First-principles data

Compound & Symmetry & Method & Result \\
\hline
C8H5BrO3 & P21/c & r2SCAN+rVV10 & hole effective mass at 31° from [10−1] 5.8 m_e; hole effective mass at 27° from [101] 12 m_e; hole effective mass along the b axis 12 m_e \\
Ca2NbO3N & Cmc21, no. 36 & DFT (r2SCAN) & hole mass parallel to the c-axis 3.2 m_e; hole effective mass along the b axis 5.8 m_e; m*h,a 17 m_e \\
RbGdBeTe3 & Cmcm & r2SCAN+rVV10 & m*h,a 0.20 m_e; hole effective mass along the b axis 2.4 m_e; hole mass parallel to the c-axis 3.0 m_e \\
NaAl2O2(PO4) & C2/c, no. 15 & DFT (r2SCAN) & mh* (8° from c) 6.4 m_e; effective hole mass along a direction tilted 8° from the normal to the b–c plane 20 m_e \\
CsCrP2TeS6 & C2, no. 5 & r2SCAN+rVV10 & m*h,a 1.1 m_e; hole effective mass along the b axis 2.0 m_e; mh* (⊥ ab plane) 9.1 m_e \\
CoSn(SO4)2 & P-1, no. 2 & r2SCAN+U & hole effective mass at 10° from [1−11] 1.7 m_e; hole effective mass at 14° from [1−1−1] 3.6 m_e; hole effective mass at 6° from [110] 17 m_e \\
Na4MnCl6F & I-4m2, no. 119 & r2SCAN+U+rVV10 & in-plane (ab) hole effective mass 28 m_e \\
Rb2NbI5Br & I4mm, no. 107 & r2SCAN+rVV10 & in-plane (ab) hole effective mass 7.5 m_e \\
MgAl2VO6 & P1, no. 1 & r2SCAN+U & hole mass 17° off the (010) normal 8.4 m_e; hole effective mass at 6° from [101] 12 m_e; hole effective mass at 16° from [11−1] 43 m_e \\
In2UBr4F2 & C2/m, no. 12 & r2SCAN+rVV10 & hole effective mass along the b axis 9.0 m_e; hole mass 9° off the ab-plane normal 43 m_e \\
BaY2Ge3O10 & P21/m & DFT (r2SCAN) & effective hole mass along a direction 6° from the a axis 5.8 m_e; hole effective mass along the b axis 12 m_e; hole mass 6° off the ab-plane normal 20 m_e \\
SrCaMgF6 & P-31c, no. 163 & DFT (r2SCAN) & in-plane (ab) hole effective mass 40 m_e; hole mass parallel to the c-axis 8.4 m_e \\
RbSrCl3 & Pnma & r2SCAN+rVV10 & hole effective mass along the b axis 8.9 m_e; hole mass parallel to the c-axis 20 m_e; m*h,a 20 m_e \\
C10H12N6O & C2/c, no. 15 & r2SCAN+rVV10 & hole mass parallel to the c-axis 2.0 m_e \\
Ca3Al3SbSi2O14 & P321 & DFT (r2SCAN) & in-plane (ab) hole effective mass 10 m_e; hole mass parallel to the c-axis 5.1 m_e \\
CsCaNpBr6 & P-31c & r2SCAN+rVV10 & in-plane (ab) hole effective mass 38 m_e \\
Na2TlSbBr6 & R3, no. 146 & r2SCAN+rVV10 & in-plane (ab) hole effective mass 0.88 m_e; hole mass parallel to the c-axis 0.89 m_e \\
ZnAl2Te3Se & P1 & r2SCAN+rVV10 & hole effective mass at 10° from [110] 0.30 m_e; hole mass 18° off the ab-plane normal 0.87 m_e; hole effective mass at 15° from [1−10] 4.5 m_e \\
Y7ScO12 & C2/c & DFT (r2SCAN) & hole effective mass along the b axis 4.7 m_e; hole mass 10° off the ab-plane normal 4.8 m_e; effective hole mass along a direction 10° from the a axis 5.8 m_e \\
AuGa2Cl8 & C2/m, no. 12 & r2SCAN+rVV10 & hole effective mass at 12° from [101] 13 m_e \\
C10H16Br6In2P2 & Pm & r2SCAN+rVV10 & effective mass of holes in the [10−1] direction 4.7 m_e; hole effective mass at 8° from [101] 12 m_e; hole effective mass along the b axis 15 m_e \\
Rb2LiBP2 & C2/m, no. 12 & r2SCAN+rVV10 & mh* (10° from c) 0.79 m_e; hole effective mass along the b axis 0.86 m_e; effective hole mass along a direction tilted 10° from the normal to the b–c plane 4.5 m_e \\
wolframite InTaO4 & - & DFT (r2SCAN) & hole mass parallel to the c-axis 2.5 m_e; m*h,a 3.1 m_e; hole effective mass along the b axis 3.3 m_e \\
Ag2Cd(CO3)2 & R-3, no. 148 & DFT (r2SCAN) & in-plane (ab) hole effective mass 3.9 m_e; hole mass parallel to the c-axis 7.3 m_e \\
Li3AgAt4 & I-42m & r2SCAN+rVV10 & in-plane (ab) hole effective mass 1.2 m_e; hole mass parallel to the c-axis 1.3 m_e \\
BaGdZn3GaO7 & P63mc & DFT (r2SCAN) & in-plane (ab) hole effective mass 1.8 m_e; hole mass parallel to the c-axis 13 m_e \\
SrLaAgS3 & P21/m, no. 11 & r2SCAN+rVV10 & hole effective mass along the b axis 0.40 m_e; effective hole mass along a direction 2° from the a axis 2.1 m_e; hole mass 2° off the ab-plane normal 7.5 m_e \\
RbBe2PH2 & Cmcm, no. 63 & DFT (r2SCAN) & m*h,a 0.59 m_e; hole mass parallel to the c-axis 1.7 m_e; hole effective mass along the b axis 5.9 m_e \\
Na2PdIBr6 & P1, no. 1 & r2SCAN+rVV10 & hole mass 20° off the ab-plane normal 1.9 m_e; effective hole mass along a direction 20° from the a axis 2.2 m_e; effective mass of holes at 25° to the b-axis 2.7 m_e \\
Ba2InRuO6 & P-3m1 & DFT (r2SCAN) & in-plane (ab) hole effective mass 3.8 m_e; hole mass parallel to the c-axis 12 m_e \\
Ba3Zr2Se7 & I4/mmm, no. 139 & r2SCAN+rVV10 & in-plane (ab) hole effective mass 1.2 m_e; hole mass parallel to the c-axis 0.55 m_e \\
trigonal K3NaCr2O8 & - & DFT (r2SCAN) & in-plane (ab) hole effective mass 4.7 m_e; hole mass parallel to the c-axis 8.1 m_e \\